DFT results

Task: estimate the GGA-PBEsol result for orthorhombic ordered In0.875Al0.125Sb (space group Amm2) (-1% [010] uniaxial strain).
Answer: volume per atom 33.8 Å^3/atom

Q: What does r2SCAN+rVV10 give for tetragonal CrZn3 (space group I4/mmm)?
A: The total magnetic moment per atom is 0.85 μ_B/atom.

Task: estimate the M05-2X result for orthorhombic CSi5 (space group C222) (biaxial ε_∥ = +4.5%, (010) plane).
Answer: computed E_g^dir 2.313 eV

Q: What does HSE06+D3 give for monoclinic SiSSe (space group P21/c) (+2% [001] uniaxial strain)?
A: The strong optical absorption onset E_onset at 10 μm⁻¹ is 4.350 eV, the R at 589 nm is 14.70 %, the refractive index n (λ = 589 nm) is 2.243, the extinction coefficient at 589 nm is 0.000, the refractive index n (λ = 193 nm) is 2.874 and the extinction coefficient at 193 nm is 1.081.

Q: What does r²SCAN give for 36H-silicon carbide?
A: The electron band mass is 0.49 mₑ.
When SiC (alpha, wurtzite, P63mc) is measured, the electron mass is 0.6 m_e (300 K).

Task: estimate the SevenNet-0 (machine-learned potential) result for monoclinic Sn2Sb2O7 (space group C2/m).
Answer: bulk modulus B_0 89 GPa

Q: What does DFT-LDA give for rhombohedral sodium chromate (space group R-3) (biaxial ε_∥ = +0.5%, (0001) plane)?
A: The strain energy E_s is 0.202 meV atom⁻¹ and the average in-plane normal stress (+ tensile, − compressive) is 0.433 GPa.

Task: estimate the HSE result for HfCuSiAs (space group P4/nmm).
Answer: computed energy band gap 0.00 eV